{"compound": "rhombohedral K3Cu3Bi2", "space_group": "R-3m", "method": "r2SCAN+rVV10", "hole mass in the heaviest direction [mₑ]": 1.26, "holes' distance to the next band at their edge [eV]": 0.34, "electrons' least distance to the next band, among the states near their edge [eV]": 0.73, "holes' least distance to the next band, among the states near their edge [eV]": 0.00, "mean mass of the heavier carrier [mₑ]": 0.79, "contrast between the electrons' and the holes' directions": 24.5}
{"compound": "hexagonal Mg6HgCd2", "space_group": "P-62m", "method": "DFT (PBEsol)", "resistivity at 300 K of a square wire 8 nm wide [μΩ cm]": 20.1}
{"compound": "rhombohedral LiGeBr3", "space_group": "R3c", "method": "r2SCAN+rVV10", "volume [Å³/atom]": 27.6}
{"compound": "hexagonal Ca3Au3SnAs2", "space_group": "P-62m", "method": "DFT (r2SCAN)", "volume [Å³/atom]": 21.9}
{"compound": "trigonal LaAcO3", "space_group": "P3m1", "method": "hybrid DFT (HSE06)", "volume [Å³/atom]": 17.3}
{"compound": "tetragonal lanthanum oxide bromide (LaOBr)", "space_group": "P4/nmm", "method": "optB86b-vdW", "density [g/cm³]": 6.15, "energy above competing phases [meV/atom]": -172, "measured": "density = 6.11 g/cm³ (PbFCl type, X-ray density from lattice constants, X-ray diffraction)"}
{"compound": "tetragonal BaGeSiH", "space_group": "P4/nmm", "method": "DFT (r2SCAN)", "volume [Å³/atom]": 21.5}
{"compound": "rhombohedral CuGePSe", "space_group": "R3m", "method": "DFT (r2SCAN)", "plasma energy in r2SCAN [eV]": 1.50, "resistivity at 300 K of a square wire 8 nm wide in r2SCAN [μΩ cm]": 134.2, "phonon-limited resistivity at 77 K by Ziman's formula in r2SCAN [μΩ cm]": 9.20, "rise of the phonon-limited resistivity with temperature at 300 K [% per K]": 0.39, "Drude lifetime of the electrons at 300 K in r2SCAN [fs]": 32.5, "ratio of the highest to the lowest resistivity by direction in r2SCAN": 2.34}
{"compound": "orthorhombic cesium zinc orthophosphate (CsZnPO4)", "space_group": "Pnma", "method": "at 0 K, the Pockels tensor", "largest clamped Pockels coefficient r [pm/V]": 0.00, "largest clamped n³r over the permittivity along the field [pm/V]": 0.00, "clamped n³r in the best direction [pm/V]": 0.0}
{"compound": "tetragonal LiSr2(BO3)F2", "space_group": "P-42_1m", "method": "DFT (r2SCAN)", "formation energy [eV/atom]": -3.25}
{"compound": "monoclinic K3RhCl6", "space_group": "P2_1/c", "method": "the Bethe-Salpeter equation (on r2SCAN's bands)", "binding energy of the lowest singlet exciton by the Bethe-Salpeter equation [eV]": 2.665, "separation of the lowest singlet from the first that isn't dark [meV]": 2019, "height of the lowest singlet exciton above the lowest triplet [meV]": 427.4}
{"compound": "orthorhombic Na2PoTe", "space_group": "Cmcm", "method": "DFT (r2SCAN)", "electronic permittivity": 6.86}
{"compound": "hexagonal CaAuAs", "space_group": "P-62m", "method": "PET-OMAD", "rise of pressure for each kelvin at fixed volume and 300 K by a learned potential [MPa/K]": 5.40}
{"compound": "orthorhombic CuZrTaS5", "space_group": "Cmc2_1", "method": "hybrid DFT (HSE06)", "calculated band gap [eV]": 0.66}
{"compound": "monoclinic TlPb2S2Br", "space_group": "C2/m", "method": "r2SCAN+rVV10", "magnetic moment [μB/atom]": 0.00}
{"compound": "cubic LiCa4Rh3H12", "space_group": "Im-3m", "method": "DFT (r2SCAN)", "formation energy [eV/atom]": -0.63}
{"compound": "monoclinic cadmium dithiocyanate (Cd(SCN)2)", "space_group": "Pm", "method": "DFT (r2SCAN)", "volume [Å³/atom]": 20.5}
{"compound": "tetragonal Rb2TeI2Cl4", "space_group": "I4/m", "method": "r2SCAN+rVV10", "remark": "without LO-TO splitting", "highest zone-center phonon [cm-1]": 263}
{"compound": "monoclinic RbTlTeO3", "space_group": "P2_1/c", "method": "r2SCAN+rVV10", "calculated least direct gap [eV]": 2.38}
{"compound": "Zn3TeO6", "space_group": "R3", "method": "r2SCAN+rVV10", "magnetic moment [μB/atom]": 0.00}
{"compound": "trigonal Nb2PTe2", "space_group": "P-3m1", "method": "r2SCAN+rVV10", "spin polarisation of the current, negative for the minority spin [%]": 0.0, "root-mean-square Fermi velocity [10⁵ m/s]": 5.15, "lowest plasma frequency of any direction [eV]": 0.91, "resistivity times mean free path [10⁻¹⁶ Ω m²]": 21.7, "resistivity times mean free path, along the best axis [10⁻¹⁶ Ω m²]": 14.9, "resistivity times mean free path, along the worst axis [10⁻¹⁶ Ω m²]": 271.2}
{"compound": "monoclinic Rb6W2MoO12", "space_group": "C2/m", "method": "DFT (r2SCAN)", "static dielectric constant": 6.3}
{"compound": "rhombohedral cesium beryllium borate fluoride (CsBe2(BO3)F2)", "space_group": "R32", "method": "r2SCAN+rVV10", "formation energy [eV/atom]": -3.08}
{"compound": "rhombohedral InTi4N3", "space_group": "R-3m", "method": "DFT (r2SCAN)", "density [g/cm³]": 6.10, "energy above competing phases [meV/atom]": 20, "cohesive energy [eV/atom]": 6.01, "states at Fermi level [per eV per atom]": 0.50}
{"compound": "LiNi2CrO4", "space_group": "Cmmm", "method": "r2SCAN+U", "density [g/cm³]": 5.56, "energy above competing phases [meV/atom]": 3}
{"compound": "tetragonal LaRu2P2", "space_group": "I4/mmm", "method": "phonons alone in PBEsol, at 300 K", "mean free path of electrons at 300 K [nm]": 3.9}
{"compound": "YbIrIn5", "space_group": "P4/mmm", "method": "PBEsol with the coupling to phonons", "Sommerfeld coefficient γ [mJ/(mol K²)]": 8.25}
{"compound": "hexagonal Zr6PdSb2", "space_group": "P-62m", "method": "DFT (r2SCAN)", "volume [Å³/atom]": 22.0}
{"compound": "rhombohedral Sr3InRhO6", "space_group": "R-3c", "method": "r2SCAN+rVV10", "calculated Kane energy of the transition across the least direct gap [eV]": 0.00}
{"compound": "orthorhombic W2MoMn3B4", "space_group": "Amm2", "method": "DFT (r2SCAN)", "volume [Å³/atom]": 10.3}
{"compound": "hexagonal Hf3Tc3ZnGe2", "space_group": "P-62m", "method": "anisotropic Eliashberg theory in r2SCAN", "superconducting temperature by anisotropic Eliashberg theory in r2SCAN [K]": 4.1}
{"compound": "tetragonal Li2Hg2Zn", "space_group": "P4/m", "method": "DFT (r2SCAN)", "width of the hyperbolic range of photon energy [eV]": 0.00, "chroma C*": 1, "lightness L*": 92, "redness a*": -1, "yellowness b*": 0.00, "least plasma energy over polarisations [eV]": 7.00}